Simulation summary

At the r²SCAN level, NaNbF5 (space group C2/c) shows a number of electrons in occupied 4d states per Nb atom of 2.5, an occupied Nb 4d band centre relative to the VBM of -5.43 eV, a number of electrons in occupied 2p states per F atom of 5.6 and an occupied F 2p band centre relative to the VBM of -6.36 eV.